{"compound": "MgZn3S3Se", "space_group": "Cm, monoclinic", "system": "(010) surface plane, 5.8 Å slab", "method": "TPSS", "ionisation energy [eV]": 6.1}
{"compound": "Ta3W3C5", "space_group": "Cm, monoclinic", "method": "PET-OMAD-S (machine-learned potential)", "elastic Debye temperature θD [K]": 494.4}
{"compound": "Ruddlesden-Popper barium orthoplumbate", "system": "(001) surface plane, 13.4 Å slab", "method": "DFT (PBE)", "EA [eV]": 2.6}
{"compound": "kesterite CZTS", "method": "DFT (PBEsol)", "a [Å]": 5.381, "c-axis length [Å]": 10.75, "experiment": "a = 5.419, c = 10.854 Å (powder, stoichiometric, cooled at 1 K/h)"}
{"compound": "RbC8", "space_group": "P6/mmm", "method": "DFT-LDA", "lowest zone-center optical phonon frequency (negative if imaginary) [cm⁻¹]": 59.52}
{"compound": "C15b CaMgNi4", "system": "neutral nickel-on-magnesium antisite, supercell size: 24 atoms", "method": "DFT-LDA", "average DOS within approximately ±0.4 eV of the Fermi level [states/eV per atom]": 1.099}
{"compound": "silver", "system": "(0001) thin film, ~7 Å thick", "method": "r2SCAN+SOC", "average DOS within approximately ±0.2 eV of the Fermi level [states/eV per atom]": 0.279}
{"compound": "W3MoS4Te4", "space_group": "Pm, monoclinic", "system": "neutral sulfur monovacancy (site 1 of 4), supercell size: 24 atoms", "method": "PBE+D3(BJ)", "average DOS within approximately ±0.4 eV of the Fermi level [states/eV per atom]": 0.364}
{"compound": "Si2C3", "space_group": "C2/m, monoclinic", "system": "(001) surface plane, 12.7 Å slab", "method": "DFT (PBEsol)", "surface energy [J/m2]": 1.2}
{"compound": "Ga2NAs", "system": "(11-20) film, about 7 Å thick (on the ordered crystal's own axes)", "method": "WC", "ionisation energy [eV]": 4.9}
{"compound": "ordered TiSi0.75Ge0.25", "space_group": "Fmmm, orthorhombic", "system": "substitutional nickel on the germanium site, substituted fraction x = 1/4", "method": "r2SCAN meta-GGA", "a [Å]": 7.402, "lattice parameter b [Å]": 7.667, "c-axis length [Å]": 8.218, "mean dopant–neighbour distance over the 12 closest atoms [Å]": 2.698, "relative change in volume per atom [%]": -1.575}
{"compound": "VPtNi", "space_group": "Imm2, orthorhombic", "method": "DFT (PBE)", "a [Å]": 2.689, "lattice parameter b [Å]": 3.657, "c-axis length [Å]": 8.026}
{"compound": "Pb3SSeTe", "space_group": "P3m1, trigonal", "method": "DFT (PBEsol)", "remark": "doubtful", "directionally averaged hole effective mass (harmonic mean) [m₀]": 0.104}
{"compound": "FeB", "space_group": "Cmcm", "system": "(001) surface, 7.4 Å film", "method": "DFT-LDA", "WF [eV]": 5.4, "experiment": "FeB (Pnma): work function 3.6 eV"}
{"compound": "VNbO4", "space_group": "I4_1md, tetragonal", "system": "(110) surface plane, 4.7 Å slab", "method": "r2SCAN meta-GGA", "average nearest-neighbor distance [Å]": 1.861, "distance between the top and bottom atomic planes of the slab [Å]": 4.397, "shortest interatomic contact [Å]": 1.822}
{"compound": "Li4Zn4AsP3", "space_group": "P-43m, cubic", "system": "substitutional silver on the zinc site, substituted fraction x = 1/8", "method": "BLYP+D3(BJ)", "remark": "doubtful: it includes the strain energy of another functional's geometry", "substitution energy [eV]": 1.1}